Simulation summary

Formula	Space group	Case	Method	Remark	Result
CdAg2SiS4	Pmn2_1, orthorhombic	bismuth on the cadmium site, on 1 of 4 sublattice sites	vdW-DF2	-	total spin magnetic moment of the cell 1 Bohr magnetons; largest local spin magnetic moment μ_spin 0.567 Bohr magnetons
LaIr4Ge6	-	(001) film, about 9 Å thick (on the ordered crystal's own axes)	rev-vdW-DF2	-	average DOS within approximately ±0.2 eV of the Fermi level 0.421 states/eV per atom
AlCu5(10-10) slab	P-62m, hexagonal	11.5 Å thick	r2SCAN	-	surface energy σ 1.84 J/m^2
TiHfN	C2/m, monoclinic	-	PBEsol	-	volume per atom 13.6 Å³ per atom
titanium disilicide (TiSi2)	P3_212, trigonal	silver on the silicon site, on 1 of 18 sublattice sites	SOGGA	doubtful: it includes the strain energy of another functional's geometry	energy of substitution 2.77 eV
WMnRu2	Fm-3m	Hf substituting for W, 1 in 8	r2SCAN	-	average DOS within approximately ±0.4 eV of the Fermi level 0.420 states/eV per atom; spin polarization near EF 53.44 %; total spin magnetic moment of the cell 37.33 Bohr magnetons; largest local spin magnetic moment μ_spin 3.843 Bohr magnetons
TiTa2Ru4Al	R-3m	(11-20) surface, 6.5 Å film	r2SCAN+SOC	doubtful: it includes the strain energy of another functional's geometry	surface energy σ 2.70 J/m^2
Pb4Sn2S3Se3	Pmm2	neutral S vacancy (site 1 of 3), 24-atom cell, from the pure elements	MS1	-	formation energy E_f 2.05 eV